Calculated properties

With PBE0-D3(BJ) on r²SCAN+rVV10 geometries, we obtain for the reaction Ga-O + H2O → Ga-OH + H-O of one molecule with one Ga-O bond in InGaZnO4 (amorphous) (at one 1.91 Å bond of the attacked GaO5 unit, selected for low transition-state energy, the leaving O bound to 2 Ga and 1 In at 104° and 105° from the bond) (remark: barely checked against measurements; a learned potential made the glass; other bonds change too; probably about 0.2 eV too low, to judge by coupled cluster on molecules; the search is unsure in glasses with a metal; a higher saddle may lie on the way) a transition-state energy (relative to the free gas and the empty glass) of -0.18 eV. With r²SCAN+rVV10, we obtain for the reaction Se-Se + CH3OH → Se-OCH3 + H-Se of one molecule with one Se-Se bond in GeSe2 (amorphous) (one bond chosen as typical (2.35 Å), attacked Se coordinated by 1 Se and 1 Ge, leaving Se by 1 Se and 1 Ge, angle to the bond 100°) (remark: barely checked against measurements; a learned potential made the glass; probably about 0.2 eV too low, to judge by coupled cluster on molecules; the highest of 2 saddles) a transition-state energy (relative to the free gas and the empty glass) of 2.04 eV and an activation barrier (from the molecule's lowest state beside the bond) of 2.50 eV. Calculations on the reaction La-O-H* + Zr(NMe2)4 → La-O-Zr(NMe2)3* + HNMe2 (next cycle's ligand exchange; following O-H* + LaCp3 → O-La(C5H5)2* + CpH and then O-La(C5H5)2* + H2O → O-La(C5H5)(OH)* + CpH and then O-La(C5H5)(OH)* + H2O → O-La(OH)2* + CpH; the grafted La is bonded to two O and two OH of the surface) on α-cristobalite SiO2(101) surface with 4.9 single silanol groups/nm² (1.63 nm² supercell) with RPBE//r²SCAN+rVV10 (remark: r2SCAN+rVV10 missed its lab check on barriers; a barrierless path may exist; a lower path may exist; the starting surface has a lower form) yield a transition-state energy (relative to the separated reactants) of 0.16 eV, a reverse barrier (from the adsorbed products) of 1.44 eV and an overall barrier (largest rise from any state to a later one, desorption included) of 0.55 eV. Calculations on the reaction B-O + H2 → B-H + H-O of one molecule with one B-O bond in amorphous Si30B8O72 (borosilicate glass, 4 B : 15 Si) (3-bond average, typical sites) with r²SCAN on r²SCAN+rVV10 geometries (remark: barely checked against measurements; the glass is a bond-switching model; probably about 0.2 eV too low, to judge by coupled cluster on molecules; at some sites the attacked bond doesn't fully break) yield a transition-state energy (relative to the free gas and the empty glass) of 2.14 eV and an activation barrier (from the molecule's lowest state beside the bond) of 1.95 eV. Calculations on the reaction Hf-O + NH3 → Hf-NH2 + H-O of one molecule with one Hf-O bond in amorphous La2Hf2O7 (at one 2.02 Å bond picked as typical, with the attacked Hf bonded to 6 O, and the leaving O to 2 Hf and 1 La at angles of 104° and 138° to the bond) with rev-vdW-DF2 on r²SCAN+rVV10 geometries (remark: barely checked against measurements; a learned potential made the glass; other bonds change too; probably about 0.2 eV too low, to judge by coupled cluster on molecules; the search is unsure in glasses with a metal; the attacked bond doesn't fully break) yield a transition-state energy (relative to the free gas and the empty glass) of 2.29 eV. With rev-vdW-DF2 on r²SCAN+rVV10 geometries, we obtain for the reaction Si-CH3 + HBr → Si-Br + CH4 of one molecule with one Si-CH3 bond in carbon-doped oxide (SiCOH) with one CH3 for every three Si (amorphous Si30C10O55H30 model) (scission of one 1.83 Å bond chosen for its low-lying transition state, with 3 O and 1 C around the attacked silicon and 3 H and 1 Si around the leaving carbon, whose other bonds lie 110°, 110° and 112° from it) (remark: barely checked against measurements; the glass is a bond-switching model; probably about 0.2 eV too low, to judge by coupled cluster on molecules) a transition-state energy (relative to the free gas and the empty glass) of 1.39 eV and an activation barrier (from the molecule's lowest state beside the bond) of 1.59 eV. Calculations on the reaction Si-O + H2S → Si-SH + H-O of one molecule with one Si-O bond in amorphous SiO2 containing one OH for every six silicon atoms (simulated as Si36O75H6) (lowest value found among bonds of this type) with r²SCAN+rVV10 (remark: barely checked against measurements; the glass is a bond-switching model; probably about 0.2 eV too low, to judge by coupled cluster on molecules) yield a transition-state energy (relative to the free gas and the empty glass) of 0.95 eV. With PBE0-D3(BJ) on r²SCAN+rVV10 geometries, we obtain for the reaction Ca-O + NH3 → Ca-NH2 + H-O of one molecule with one Ca-O bond in amorphous CaMgSi2O6 (at one 2.41 Å bond picked as typical, with the attacked Ca bonded to 7 O, and the leaving O to 1 Si and 3 Ca at angles of 98°, 101° and 161° to the bond) (remark: barely checked against measurements; a learned potential made the glass; other bonds change too; probably about 0.2 eV too low, to judge by coupled cluster on molecules; the search is unsure in glasses with a metal; the attacked bond doesn't fully break; includes a lasting rearrangement of the glass) a transition-state energy (relative to the free gas and the empty glass) of 1.44 eV. Calculations on the reaction Ge-Se + HCl → Ge-Cl + H-Se of one molecule with one Ge-Se bond in GeSe (amorphous) (for cleavage of one representative 2.4 Å bond between the attacked Ge, bound to 2 Se and 2 Ge, and the leaving Se, bridging 2 Ge at 96°) with rev-vdW-DF2 on r²SCAN+rVV10 geometries (remark: barely checked against measurements; a learned potential made the glass; other bonds change too; probably about 0.2 eV too low, to judge by coupled cluster on molecules; the highest of 2 saddles; the attacked bond doesn't fully break) yield a transition-state energy (relative to the free gas and the empty glass) of 0.90 eV and an activation barrier (from the molecule's lowest state beside the bond) of 0.85 eV. Calculations on the reaction Si-O + CH3OH → Si-OCH3 + H-O of one molecule with one Si-O bond in Si2N2O (amorphous) (lowest value found among bonds of this type) with r²SCAN on r²SCAN+rVV10 geometries (remark: barely checked against measurements; a learned potential made the glass; probably about 0.2 eV too low, to judge by coupled cluster on molecules; the attacked bond doesn't fully break) yield a transition-state energy (relative to the free gas and the empty glass) of 0.39 eV. With r²SCAN+rVV10, we obtain for the reaction Ta-O + H2S → Ta-SH + H-O of one molecule with one Ta-O bond in amorphous Ta2O5 (at one 1.84 Å bond picked for a low transition state, with the attacked Ta bonded to 6 O, and the leaving O to 2 Ta at an angle of 141° to the bond) (remark: barely checked against measurements; a learned potential made the glass; other bonds change too; probably about 0.2 eV too low, to judge by coupled cluster on molecules; the search is unsure in glasses with a metal; the attacked bond doesn't fully break; a higher saddle may lie on the way) a transition-state energy (relative to the free gas and the empty glass) of 0.74 eV. Calculations on the reaction Hf-O + HCl → Hf-Cl + H-O of one molecule with one Hf-O bond in Hf2Si2O5N2 (amorphous) (at one 2.02 Å bond picked for a low transition state, with the attacked Hf bonded to 3 O and 2 N, and the leaving O to 1 Si and 1 Hf at an angle of 104° to the bond) with r²SCAN+rVV10 (remark: barely checked against measurements; a learned potential made the glass; probably about 0.2 eV too low, to judge by coupled cluster on molecules; the search is unsure in glasses with a metal; the attacked bond doesn't fully break) yield a transition-state energy (relative to the free gas and the empty glass) of 0.21 eV and an activation barrier (from the molecule's lowest state beside the bond) of 0.08 eV. With PBE0-D3(BJ) on r²SCAN+rVV10 geometries, we obtain for the reaction Si-O + H2S → Si-SH + H-O of one molecule with one Si-O bond in La2Si2O7 (amorphous) (at one typical bond) (remark: barely checked against measurements; a learned potential made the glass; probably about 0.2 eV too low, to judge by coupled cluster on molecules; the search is unsure in glasses with a metal; many such bonds gave no path; a higher saddle may lie on the way) a transition-state energy (relative to the free gas and the empty glass) of 2.20 eV. With r²SCAN+rVV10, we obtain for the reaction Si-C + HBr → Si-Br + H-C of one molecule with one Si-C bond in Si40O40N18C10H14 model of amorphous SiOCN with 11 at.% hydrogen (3-bond average, typical sites) (remark: barely checked against measurements; the glass is a bond-switching model; probably about 0.2 eV too low, to judge by coupled cluster on molecules; many such bonds gave no path; at some sites a higher saddle may lie on the way) a transition-state energy (relative to the free gas and the empty glass) of 1.83 eV and an activation barrier (from the molecule's lowest state beside the bond) of 2.41 eV. Calculations on the reaction Se-Se + HF → Se-F + H-Se of one molecule with one Se-Se bond in As2Se3 (amorphous) (one bond chosen as typical (2.37 Å), attacked Se coordinated by 1 Se and 1 As, leaving Se by 1 Se and 1 As, angle to the bond 90°) with r²SCAN+rVV10 (remark: barely checked against measurements; a learned potential made the glass; other bonds change too; probably about 0.2 eV too low, to judge by coupled cluster on molecules) yield a transition-state energy (relative to the free gas and the empty glass) of 1.64 eV and an activation barrier (from the molecule's lowest state beside the bond) of 1.96 eV. With PBE0-D3(BJ) on r²SCAN+rVV10 geometries, we obtain for the reaction Sn-O + H2 → Sn-H + H-O of one molecule with one Sn-O bond in ZnSnO3 (amorphous) (local environment of one typical 2 Å bond: 5 O around the attacked Sn, 2 Sn and 1 Zn around the leaving O, whose remaining bonds make 126° and 132° with that bond) (remark: barely checked against measurements; a learned potential made the glass; probably about 0.2 eV too low, to judge by coupled cluster on molecules; the search is unsure in glasses with a metal; reducing the cations instead may be far more favourable; the attacked bond doesn't fully break) a transition-state energy (relative to the free gas and the empty glass) of 1.49 eV and an activation barrier (from the molecule's lowest state beside the bond) of 1.19 eV. With RPBE//r²SCAN+rVV10, we obtain for the reaction O-H* + SnCl2 → O-SnCl* + HCl (first ligand exchange) on hydroxylated rutile-SnO2(110) carrying 4.7 terminal OH nm⁻² and 4.7 bridging OH nm⁻² (1.29 nm² surface cell) (remark: r2SCAN+rVV10 missed its lab check on barriers; a lower path may exist; sensitive to the slab's thickness) a transition-state energy (relative to the separated reactants) of 0.59 eV and a reverse barrier (from the adsorbed products) of 0.21 eV. Calculations on the reaction Si-N + H2 → Si-H + H-N of one molecule with one Si-N bond in Si4O5N2 (amorphous) (3-bond average, typical sites) with r²SCAN on r²SCAN+rVV10 geometries (remark: barely checked against measurements; a learned potential made the glass; probably about 0.2 eV too low, to judge by coupled cluster on molecules; at some sites the attacked bond doesn't fully break; at some sites a higher saddle may lie on the way) yield a transition-state energy (relative to the free gas and the empty glass) of 2.75 eV and an activation barrier (from the molecule's lowest state beside the bond) of 2.71 eV. Calculations on the reaction Si-O + HF → Si-F + H-O of one molecule with one Si-O bond in amorphous Y2Si2O7 (at one 1.64 Å bond picked as typical, with the attacked Si bonded to 4 O, and the leaving O to 2 Si at an angle of 134° to the bond) with PBE0-D3(BJ) on r²SCAN+rVV10 geometries (remark: barely checked against measurements; a learned potential made the glass; other bonds change too; probably about 0.2 eV too low, to judge by coupled cluster on molecules; the search is unsure in glasses with a metal; leaves out any barrier to the bond's final parting) yield a transition-state energy (relative to the free gas and the empty glass) of 1.26 eV. Calculations on the reaction O-H* + Cu(hfac)(vtms) → O-Cu(vtms)* + Hhfac (first ligand exchange; vtms = vinyltrimethylsilane) on hydroxylated monoclinic HfO2(-111), with 2.3 terminal OH and 2.3 bridging OH per nm² (1.31 nm² cell) with r²SCAN+rVV10 (remark: this method missed its lab check on barriers; a higher saddle may lie on the way; a lower path may exist) yield a transition-state energy (relative to the separated reactants) of -0.17 eV and a reverse barrier (from the adsorbed products) of 0.01 eV. With r²SCAN on r²SCAN+rVV10 geometries, we obtain for the reaction Si-H + H2 → Si-H + H2 of one molecule with one Si-H bond in amorphous Si46N32C26H28 (SiCN:H, [H] = 21 at.%) (single site chosen for low TS energy, bond length: 1.47 Å, attacked Si coordination: 1 H + 2 N + 1 C, leaving H coordination: 1 Si) (remark: barely checked against measurements; the glass is a bond-switching model; this glass's gap and easiest reactions may be those of defects; probably about 0.2 eV too low, to judge by coupled cluster on molecules; the highest of 2 saddles; the H passes by way of another atom) a transition-state energy (relative to the free gas and the empty glass) of 2.33 eV and an activation barrier (from the molecule's lowest state beside the bond) of 1.35 eV. Calculations on the reaction Si-O + CH3OH → Si-OCH3 + H-O of one molecule with one Si-O bond in SiCO glass without hydrogen (carbon content 9 at.%, represented by Si42C10O64) (lowest value found among bonds of this type) with r²SCAN on r²SCAN+rVV10 geometries (remark: barely checked against measurements; the glass is a bond-switching model; probably about 0.2 eV too low, to judge by coupled cluster on molecules) yield a transition-state energy (relative to the free gas and the empty glass) of -0.19 eV. With r²SCAN+rVV10, we obtain for the reaction Ga-O + H2S → Ga-SH + H-O of one molecule with one Ga-O bond in Ga2O3 (amorphous) (a single typical 1.85 Å bond between the attacked Ga (bound to 5 O) and the leaving O (bound to 2 Ga, bond angle 126°)) (remark: barely checked against measurements; a learned potential made the glass; other bonds change too; probably about 0.2 eV too low, to judge by coupled cluster on molecules; the search is unsure in glasses with a metal; the attacked bond doesn't fully break) a transition-state energy (relative to the free gas and the empty glass) of 1.92 eV and an activation barrier (from the molecule's lowest state beside the bond) of 0.45 eV. With rev-vdW-DF2 on r²SCAN+rVV10 geometries, we obtain for the reaction Al-O + NH3 → Al-NH2 + H-O of one molecule with one Al-O bond in amorphous LaAlO3 (lowest found in a search over such bonds) (remark: barely checked against measurements; a learned potential made the glass; probably about 0.2 eV too low, to judge by coupled cluster on molecules; the search is unsure in glasses with a metal) a transition-state energy (relative to the free gas and the empty glass) of 0.19 eV. With RPBE//r²SCAN+rVV10, we obtain for the etch step (*Si)2SiI2 + I(g) → (*Si)SiI3 + *Si• (I• breaking the Si-Si back bond; once the site has reacted with 1 HI) on Si(111) with one H on each top Si atom (1.15 nm² surface cell) (remark: r2SCAN+rVV10 missed its lab check on barriers; a barrierless path may exist; a lower path may exist; its electronic state is in doubt; semilocal DFT tends to lower or remove radicals' barriers; the path was followed in a higher electronic state; without the halogen atom's spin-orbit coupling) a transition-state energy (relative to the separated reactants) of 0.51 eV. Calculations on the reaction CH3(g) + H* → CH4(g) (abstraction by a radical) at a surface N adatom on AlN(0001) 2×2 (N adatoms, H-covered) (1.00 nm² surface cell) with r²SCAN+rVV10 (remark: this method missed its lab check on barriers; a higher saddle may lie on the way; the barrier may be largely the molecule's release from another site) yield a transition-state energy (relative to the separated reactants) of 0.48 eV and a reverse barrier (from the adsorbed products) of 0.16 eV. Calculations on the reaction Si-CH3 + HBr → Si-Br + CH4 of one molecule with one Si-CH3 bond in hydrogenated amorphous silicon-carbon alloy (a-SiC:H) with 42 at.% H (model composition Si40C44H60) (one reaction site selected for a low transition state, bond length 1.88 Å, 4 C on the attacked Si, 3 H and 1 Si on the leaving C, angles to that bond at C of 106°, 108° and 120°) with r²SCAN on r²SCAN+rVV10 geometries (remark: barely checked against measurements; the glass is a bond-switching model; probably about 0.2 eV too low, to judge by coupled cluster on molecules) yield a transition-state energy (relative to the free gas and the empty glass) of 1.65 eV and an activation barrier (from the molecule's lowest state beside the bond) of 0.71 eV. Calculations on the reaction Si-Si + HCl → Si-Cl + H-Si of one molecule with one Si-Si bond in amorphous Si52N56H16 (a model of Si-rich SiN:H at 13 at.% H concentration) (3-bond average, typical sites) with r²SCAN on r²SCAN+rVV10 geometries (remark: barely checked against measurements; the glass is a bond-switching model; probably about 0.2 eV too low, to judge by coupled cluster on molecules; many such bonds gave no path; at some sites the attacked bond doesn't fully break) yield a transition-state energy (relative to the free gas and the empty glass) of 2.86 eV and an activation barrier (from the molecule's lowest state beside the bond) of 0.64 eV. With r²SCAN on r²SCAN+rVV10 geometries, we obtain for the reaction Al-O + H2 → Al-H + H-O of one molecule with one Al-O bond in HfAl2O5 (amorphous) (single reaction site picked for a low TS: breaking bond 1.8 Å, first shell of attacked Al 4 O, first shell of leaving O 3 Al, angles to the bond at leaving atom 120° and 131°) (remark: barely checked against measurements; a learned potential made the glass; other bonds change too; probably about 0.2 eV too low, to judge by coupled cluster on molecules; the search is unsure in glasses with a metal; includes a lasting rearrangement of the glass) a transition-state energy (relative to the free gas and the empty glass) of 0.83 eV. With r²SCAN+rVV10, we obtain for the reaction C=C + NH3 → C(NH2)-CH of one molecule with one C=C bond in a-C:H with 36 at.% H (modeled as C96H54) (3-bond average, typical sites) (remark: barely checked against measurements; the glass is a bond-switching model; probably about 0.2 eV too low, to judge by coupled cluster on molecules) a transition-state energy (relative to the free gas and the empty glass) of 3.22 eV and an activation barrier (from the molecule's lowest state beside the bond) of 3.33 eV. Calculations on the reaction Ti-O + H2 → Ti-H + H-O of one molecule with one Ti-O bond in amorphous SrTiO3 (at one 1.74 Å bond picked as typical, with the attacked Ti bonded to 5 O, and the leaving O to 1 Ti and 3 Sr at angles of 111°, 127° and 142° to the bond) with PBE0-D3(BJ) on r²SCAN+rVV10 geometries (remark: barely checked against measurements; a learned potential made the glass; other bonds change too; probably about 0.2 eV too low, to judge by coupled cluster on molecules; the search is unsure in glasses with a metal; reducing the cations instead may be far more favourable; the attacked bond doesn't fully break) yield a transition-state energy (relative to the free gas and the empty glass) of 1.55 eV. With r²SCAN+rVV10, we obtain for the reaction B-C + CH3OH → B-OCH3 + H-C of one molecule with one B-C bond in Si28B24N54C8H10 model of amorphous SiBCN with 8 at.% hydrogen (single representative site, B-C length 1.55 Å, attacked B coordination 2 N + 1 C, leaving C coordination 2 B + 2 Si, angles at C of 99, 111 and 118 deg to the bond) (remark: barely checked against measurements; the glass is a bond-switching model; this glass's gap and easiest reactions may be those of defects; probably about 0.2 eV too low, to judge by coupled cluster on molecules) a transition-state energy (relative to the free gas and the empty glass) of 1.66 eV and an activation barrier (from the molecule's lowest state beside the bond) of 2.47 eV.